Formula  Space group  Case  Theory  Remark  Isotropic ²⁹Si hyperfine coupling a [MHz]  Axial ²⁹Si hyperfine coupling b (A∥ = a + 2b) [MHz]
diamond cubic elemental silicon  Fd3̄m, #227  Au_Si–Hᵢ, charge -1, spin 1/2, about C1 symmetry, nucleus: Si with 3 Si at 2.32 to 2.34 Å, 1 H at 2.40 Å and 1 Au at 2.41 Å, 4.08 Å from the atom with the most spin  PBEsol on HSE06 geometries  rough, as it's sensitive to the k-mesh; the isotropic part lacks core polarization  12.0  0.91
4H-SiC  P63mc  interstitial N next to interstitial O, 4H polytype, charge 0, spin 1/2, about Cs symmetry, nucleus: Si with 1 N at 1.72 Å and 3 C at 1.84 to 1.88 Å, 1.72 Å from the atom with the most spin  HSE06  this charge is never the stable one; the isotropic part lacks core polarization  14.2  -0.14
β-trisilicon tetranitride  -  As_N, charge -3, spin 1/2, on the N site with 3 Si at a mean 1.74 Å, about C1 symmetry, nucleus: Si with 4 N at 1.71 to 1.75 Å, 3.44 Å from the atom with the most spin  PBEsol on HSE06 geometries  this charge is never the stable one; the isotropic part lacks core polarization  -12.7  -1.27
alpha-quartz SiO2  P3221  B on Si's site next to Mg on Si's site, charge 0, spin 1/2, about C1 symmetry, nucleus: Si with 4 O at 1.56 to 1.64 Å, 4.0 Å from the atom with the most spin  r²SCAN on HSE06 geometries  the isotropic part lacks core polarization  -0.04  -0.25